Calculated properties

1. VBGe$_2$ (space group R3m): DFT-PBEsol ΔH$_f$ 0.17 eV/atom